Simulation summary

| Crystal | Symmetry | Case | Functional | Remark | Smallest-magnitude principal value of the ⁹⁹Tc hyperfine tensor [MHz] | Middle-magnitude principal component of the technetium-99 hyperfine interaction [MHz] | ⁹⁹Tc HFC tensor principal component (largest in magnitude) [MHz] | Core-polarisation contribution to the ⁹⁹Tc Fermi contact term [MHz] |
|---|---|---|---|---|---|---|---|---|
| monoclinic HfO2 | P21/c | Tc on Hf's site, charge -2, spin 1/2, about C1 symmetry, nucleus: Tc with 6 O at 2.07 to 2.33 Å, part of the defect and with the most spin | HSE06 | transition-metal guests' couplings missed their lab check; the orbital term is left out, and may be large | -171 | -380 | -548 | -77.3 |